Simulation summary

GGA-PBE predicts that SnBi2S3 [Immm] has a heat of formation of -0.19 eV/atom.
GGA-PBE predicts that Ni3Fe [I4/mmm] has a heat of formation of -0.07 eV/atom.
PET-OMat-S (machine-learned potential) predicts that AuCuSnBi [Pmm2] has a heat of formation of -0.01 eV/atom.
r²SCAN gives zincblende CdO (remark: doubtful: it includes the strain energy of another functional's geometry) a heat of formation of -1.17 eV/atom. When CdO (Fm-3m) is measured, the formation enthalpy is -258 kJ/mol (298 K).
GGA-PBE gives MnP-type PdSi [No. 62] a heat of formation of -0.54 eV/atom. Measurements on it find a formation enthalpy of -54 kJ/mol.
GGA-PBE gives ordered ScIn0.5Ga0.5O3 [No. 146] a heat of formation of -2.58 eV/atom.
LDA gives zincblende TaC (remark: doubtful: it includes the strain energy of another functional's geometry) a heat of formation of -0.04 eV/atom. In the lab, TaC (Fm-3m) shows a formation enthalpy of -34.6 kcal/mol (298 K).
PBE+D3(BJ) predicts that In5GaSe6 [Cm] has a heat of formation of -0.48 eV/atom.
PBE+D3 gives GaAlO3 [No. 160] (remark: doubtful: it includes the strain energy of another functional's geometry) a heat of formation of -2.33 eV/atom.
MACE-MPA-0 (machine-learned potential) predicts that RuNiSi2 [No. 31] has a heat of formation of -0.59 eV/atom.
GGA-PBE gives ordered ZrGe0.5Si0.5O4 [No. 82] a heat of formation of -2.77 eV/atom.
r²SCAN gives BaSr2Si6N2O12 [No. 147] a heat of formation of -2.95 eV/atom.
GGA-PBEsol gives CoNiSnSi [P4mm] (remark: doubtful: it includes the strain energy of another functional's geometry) a heat of formation of -0.18 eV/atom.
GGA-PBE predicts that Nb2Se8I [No. 97] (remark: doubtful: it includes the strain energy of another functional's geometry) has a heat of formation of -0.58 eV/atom.
r2SCAN+rVV10+SOC gives NbWS4 [No. 8] (remark: doubtful: it includes the strain energy of another functional's geometry) a heat of formation of -1.12 eV/atom.
PBE+D3(BJ) gives ordered Sn0.5Ge0.5O2 [No. 113] (remark: doubtful: it includes the strain energy of another functional's geometry) a heat of formation of -1.72 eV/atom.
GGA-PBE gives chalcopyrite MgSiP2 a heat of formation of -0.44 eV/atom.
MACE-MPA-0 (machine-learned potential) gives phosgenite-type Pb2CO3Br2 a heat of formation of -1.40 eV/atom.
GGA-PBEsol predicts that a two-dimensional crystal of Bi2OS2 has a heat of formation of -0.58 eV/atom.
optB88-vdW gives a two-dimensional crystal of ordered W0.5Mo0.5Te2 [No. 31] (layer count 1) (remark: doubtful: it includes the strain energy of another functional's geometry) a heat of formation of 0.02 eV/atom.
GGA-PBEsol gives ordered Mg0.25Zn0.75O [No. 38] a heat of formation of -1.77 eV/atom.
PET-OMat-S (machine-learned potential) gives ordered TiGe0.5Si1.5 [No. 5] a heat of formation of -0.50 eV/atom.
r²SCAN gives Ba2HfTaO6 [No. 123] (remark: doubtful: it includes the strain energy of another functional's geometry) a heat of formation of -3.45 eV/atom.
PET-OMAD-S (machine-learned potential) gives Ta5WC6 [Cmmm] a heat of formation of -0.54 eV/atom.